Computed values

Formula  Space group  Method  Result
orthorhombic MgCuGa₂  Cmcm  DFT (r2SCAN)  elastic constant C11 159 GPa; elastic constant C12 34.5 GPa; elastic constant C13 64.9 GPa; elastic constant C22 160 GPa; elastic constant C23 57.5 GPa; elastic constant C33 129 GPa
cubic Gd₃Cu₃Sb₄  I-43d  DFT (r2SCAN)  elastic constant C11 153 GPa; elastic constant C12 44.2 GPa; elastic constant C44 53.3 GPa
monoclinic Y₂Ag₃BiSe₆  C2/m  DFT (r2SCAN)  elastic constant C44 19.7 GPa; elastic constant C55 22.3 GPa; elastic constant C66 19.3 GPa; elastic constant C15 6.8 GPa; elastic constant C25 1.4 GPa; elastic constant C35 9.4 GPa
triclinic C₁₃H₁₃F₃O₂  P-1  r2SCAN+rVV10  elastic constant C44 6.7 GPa; elastic constant C55 4.3 GPa; elastic constant C66 5.3 GPa; elastic constant C14 1.6 GPa; elastic constant C15 1.3 GPa; elastic constant C16 1.0 GPa
monoclinic Ba₂SnF₈  C2/m  DFT (r2SCAN)  elastic constant C46 6.7 GPa
Au4GaGe  P2/m  DFT (r2SCAN)  elastic constant C44 18.4 GPa; elastic constant C55 27.6 GPa; elastic constant C66 13.7 GPa; elastic constant C15 -7.6 GPa; elastic constant C25 -4.9 GPa; elastic constant C35 3.1 GPa
TmFeO3  P63cm  r2SCAN+U  elastic constant C11 260 GPa; elastic constant C12 125 GPa; elastic constant C13 137 GPa; elastic constant C33 320 GPa; elastic constant C44 101 GPa
monoclinic PbTaF₇  P2₁/m  DFT (r2SCAN)  elastic constant C44 23.7 GPa; elastic constant C55 40.0 GPa; elastic constant C66 21.3 GPa; elastic constant C15 -7.1 GPa; elastic constant C25 -0.5 GPa; elastic constant C35 12.8 GPa